compound & symmetry & case & theory & remark & E$_{vac}$ − E$_{CBM}$ [eV] & measured \\
\hline
(100) rutile GeO$_2$ surface & P4$_2$/mnm & thickness t = 11.0 Å & PBE+D3(BJ) & - & 6.84 & - \\
(100) Ti$_2$LaKO$_6$ surface & I$\bar{4}$2m & thickness t = 5.5 Å & GGA-PBE & - & 1.89 & - \\
(10$\bar{1}$0) Mg$_6$SeTe$_5$ surface & P$\bar{3}$m1 & thickness t = 3.6 Å & GGA-PBEsol & - & 4.11 & - \\
InGaN2 & - & (11-20) film, about 8 Å thick (on the ordered crystal's own axes), with Bi for the outermost In & HSE06@PBE & - & 2.97 & - \\
(0001) ordered Si$_{0.5}$Sn$_{0.5}$ surface & R$\bar{3}$m & d$_{slab}$ = 13.7 Å, hydrogen termination & LDA & - & 4.13 & - \\
(010) SnS surface & Pnma & thickness t = 8.0 Å & GGA-PBEsol & - & 4.07 & SnS (Pnma): electron affinity 3.65 eV (single crystal, 300 K, XPS and IPES) \\
(010) monoclinic NaOH surface & - & thickness t = 10.1 Å & GGA-PBEsol & - & 1.42 & - \\
(10$\bar{1}$0) wurtzite InP surface & - & thickness t = 10.8 Å & HSE06@PBE & - & 3.84 & InP (zinc blende, F-43m): electron affinity 4.38 eV (300 K) \\
(010) Si$_2$GeN$_4$ surface & P2$_1$/m & thickness t = 4.4 Å & GGA-PBEsol & - & 5.24 & - \\
WSeS & C2/m & sheet, 2 layers & PBE+D3(BJ) & - & 3.76 & - \\
(111) cubic Ag$_2$O surface & - & thickness t = 8.1 Å & GGA-PBEsol & - & 4.58 & - \\
ordered In$_{0.75}$Ga$_{0.25}$Se & - & sheet & PBE0@PBE & - & 3.58 & - \\
(11$\bar{2}$0) ordered CdS$_{0.6}$Se$_{0.4}$ surface & R3m & thickness t = 4.2 Å & SCAN & - & 3.73 & - \\
(001) ZrLa$_2$BaO$_6$ surface & P2$_1$/c & thickness t = 9.0 Å & HSE06@PBE & - & 1.45 & - \\
(100) SnSi$_2$Ge$_3$ surface & Pmn2$_1$ & d$_{slab}$ = 4.1 Å, hydrogen termination & GGA-PBE & - & 3.10 & - \\
GeS & - & sheet & GGA-PBE & - & 3.34 & - \\
PtMnS$_4$ & - & sheet & WC & - & 5.57 & - \\
(010) orthorhombic MgSiN$_2$ surface & Pna2$_1$ & thickness t = 12.9 Å & PBE0@PBE & - & 1.77 & - \\
(11$\bar{2}$0) ordered Mg$_{0.5}$Zn$_{0.5}$O surface & P3m1 & thickness t = 4.9 Å & PBEsol+D3 & - & 3.14 & - \\
(010) Al$_6$P$_2$As$_3$Sb surface & Cm & thickness t = 6.1 Å & GGA-PBE & - & 4.45 & - \\
(11$\bar{2}$0) Sc$_2$CSe surface & R3m & thickness t = 7.6 Å & GGA-PBE & - & 2.91 & - \\
CdSe & - & (10-10) film, approx. thickness 15 Å, S instead of the outermost Se & GGA-PBE & - & 4.64 & - \\
(100) Zn$_2$MgSeTe$_2$ surface & Imm2 & thickness t = 4.3 Å & GGA-PBEsol & - & 3.17 & - \\
InAlN2 & - & (11-20) film, about 8 Å thick (on the ordered crystal's own axes) & HSE & - & 3.86 & - \\
2H-SnS$_2$ & - & sheet, 1 ML & HSEsol & - & 5.07 & SnS2 (P-3m1): electron affinity 4.2 eV \\
Hg3ZnSe2Te2 & Cm & (010) surface, 6.6 Å film & r2SCAN+rVV10 & - & 4.15 & - \\
Cs2PtH3F3 & Fmm2 & (110) surface, 12.4 Å film & HSE & - & 2.44 & - \\
Sn$_5$CdO$_6$ & Pm & sheet, 2L & PBE+D3(BJ) & doubtful & 4.31 & - \\
(001) rutile HfO$_2$ surface & - & thickness t = 8.0 Å & GGA-PBEsol & - & 2.01 & HfO2 (phase not stated): electron affinity 2.7 eV \\
SnGeO4 & P-421m & (100) surface, 9.2 Å film & optB88-vdW & - & 6.60 & - \\
Ge$_3$H & - & sheet & HSE & - & 3.97 & - \\
(010) Cd$_2$SiO$_4$ surface & Pbam & thickness t = 4.9 Å & LDA & - & 4.55 & - \\